First-principles data

With DFT-PBEsol, we obtain for PdCoZr4 (P4/mmm, No. 123) an energy of formation of -0.3 eV/atom.

Calculations on CuGaSn (Fmmm) with DFT-r2SCAN yield an energy of formation of 0.1 eV/atom.

With rVV10, we obtain for ordered SnS0.5Te0.5Se (Cm, No. 8) (remark: doubtful) a hole mass (harmonic mean over directions) of 0.465 m_e.

Calculations on V3B4 (Immm, No. 71) (+2% uniaxial deformation along [100], cell otherwise fixed) with HISS yield a density of states within about 0.2 eV of the Fermi level of 0.268 states/eV per atom, an energy relative to the unstrained cell of 7.338 meV/atom and a uniaxial stress, positive in tension of 14.18 GPa.

Calculations on Ag3Ti (P63/mmc, No. 194) (ε_biax = +1% in the (0001) plane) with MACE-MPA-0 (machine-learned potential) yield a lowest optical phonon at the zone centre (negative if imaginary) of 54.80 cm⁻¹.

With HISS, we obtain for ordered In0.8Ga0.2P0.2As0.8 (R3m, No. 160) (ε_biax = +3% in the (0001) plane) a volume of 27 Å³/atom.

With mBJ, we obtain for Ruddlesden-Popper ZrBa2O4 (ε_biax = -1.5% in the (001) plane) a calculated band gap of 4.2 eV.

With MACE-MPA-0 (machine-learned potential), we obtain for TiMo2Al (F-43m) (remark: without LO-TO splitting) a top optical phonon of 340 cm-1.

With DFT-HSE06, we obtain for MoTa2Ti (F-43m, No. 216) a lowest optical phonon at the zone centre (negative if imaginary) of 121.5 cm⁻¹.

Measurements on ZnO (F-43m) find a band gap of 3.27 eV (zinc blende). With GLLB-SC, we obtain for ZnO (F-43m) a calculated band gap of 2.2 eV.

Calculations on ordered Hf1.5Zr0.5InC (P3m1, No. 156) with DFT-r2SCAN yield a lattice constant a of 3.326 Å, a lattice constant c of 14.86 Å, a density of 10.27 g/cm³ and a mean distance to the nearest neighbour of 2.489 Å.

With DFT-HSE06, we obtain for AlCuHf (Immm, No. 71) (remark: doubtful: it includes the strain energy of another functional's geometry) an energy of formation of -0.3 eV/atom.

Calculations on CuTa2 (I4/mcm, No. 140) with r2SCAN+rVV10 yield a density of states within about 0.2 eV of the Fermi level of 0.661 states/eV per atom.

Calculations on Cu2LuLaO2Se2 (P4mm, No. 99) with DFT-r2SCAN yield a mean electron mass of 0.26 m_e.

With DFT-r2SCAN, we obtain for ordered Mg0.2Zn0.4Hg0.4Te (Imm2, No. 44) (remark: without LO-TO splitting) a top optical phonon of 280 cm-1.

Calculations on Na2Mg2SbBi (P4mm) with PET-OMat-S (machine-learned potential) (remark: without LO-TO splitting) yield a top optical phonon of 257 cm-1.

Calculations on Ag4FrBr5 (Immm, No. 71) with PET-MAD-S 1.6 (machine-learned potential) yield a volume of 30 Å³/atom.

Calculations on Ba2OPo (P4/nmm) with DFT-PBEsol yield an energy of formation of -2.1 eV/atom.

Calculations on InZnTiHf (P4mm, No. 99) with DFT-HSE06 yield a bulk modulus of 107 GPa.

With DFT-r2SCAN, we obtain for SnZnS3 (R-3, No. 148) a static permittivity of 11.

With DFT-r2SCAN, we obtain for SrAg2Te2 (P-3m1) a volume of 29 Å³/atom.

Calculations on ordered LaZnGe0.5Sn0.5 (Amm2, No. 38) with DFT-PBEsol yield a volume of 24 Å³/atom.

Calculations on Rb2K2Sr3CaBi4 (Fmm2) with DFT-r2SCAN yield a density of 4.176 g/cm³, a mean distance to the nearest neighbour of 3.416 Å, a lattice constant a of 11.33 Å, a lattice constant b of 11.33 Å, a lattice constant c of 17.20 Å and a mean distance from the Bi site to its first shell of neighbours of 3.503 Å.

Calculations on thallium hexafluoroantimonate (C2/m, No. 12) (ε_biax = +1% in the (001) plane) with DFT-HSE06 yield a calculated band gap of 5.4 eV.

With r2SCAN+D3(BJ), we obtain for InSbS2Se (P21/m, No. 11) an energy of formation of -0.5 eV/atom.

With MGGAC, we obtain for Ti2Hf2As (P-3m1, No. 164) a calculated band gap of 0.0 eV.

With MS2, we obtain for ordered TlCd0.5Zn0.5F3 (P4/mmm, No. 123) (external pressure of 8 GPa) a calculated smallest direct gap of 3.952 eV.

With DFT-PBEsol, we obtain for half-Heusler BiFeNb (F-43m, No. 216) a lowest optical phonon at the zone centre (negative if imaginary) of 181.9 cm⁻¹, a mean electronic relative permittivity of 26.20, a mean lattice thermal conductivity at 300 K of 20.18 W/(m K), a mean lattice thermal conductivity at 300 K with a single isotope of each element of 20.20 W/(m K), a long-wavelength refractive index (mean over directions) of 5.119 and a birefringence (extraordinary less ordinary index) of 0.000.

Calculations on β-cobalt aluminide (shear strain of +1.5% between the [001] and [110] directions) with DFT-PBEsol yield a lowest optical phonon at the zone centre (negative if imaginary) of 331.0 cm⁻¹.

Calculations on TiMoSi4C6 (Pmm2) with MACE-MPA-0 (machine-learned potential) (remark: without LO-TO splitting) yield a top optical phonon of 794 cm-1.

Calculations on w-BN (P63mc) (+1.5% shear strain between [11-20] and [1-100]) with non-SCC DFTB (tight binding) yield an energy relative to the unstrained cell of 1.385 meV/atom and a shear stress of 4.646 GPa.

As measured, RhTi (phase not stated) has a formation enthalpy of -143 kJ/mol (calorimetry at 1400 K, high-temperature mixing calorimetry). Calculations on RhTi (P2/m, No. 10) with PET-OMat-S (machine-learned potential) yield an energy of formation of -0.7 eV/atom.